DFT results

According to PBEsol, harmonic, CaY2Co2 in R-3m, rhombohedral (element: Ca) has a Ca RMS thermal displacement per Cartesian direction at 298 K from PBEsol of 0.133 angstrom.